First-principles data

nickel monosilicide (NiSi) (Pnma, #62), Co_Si defect; r2SCAN (remark: not checked against measurements); dissolution energy of Co with elemental bulk Co and Si as reference states: 1.47 eV
H-passivated GaN(000-1), reaction SiH4(g) + H* → SiH3* + H2(g) (exchange with a surface group; the molecule's H atom bonds to the surface group's H atom, and the rest of the molecule stays on the surface) at a surface N atom, H-covered to 0.75 monolayer, 1.05 nm² periodic surface cell; r2SCAN+rVV10 (remark: not checked against measurements); E_ads of the unreacted molecule (negative = bound): -0.43 eV; E_rxn (separated products vs. separated reactants): -0.30 eV; ΔE_rxn from the separated reactants to the adsorbed products, prior to desorption: -0.40 eV; energy cost of desorbing the gaseous product from the surface: 0.10 eV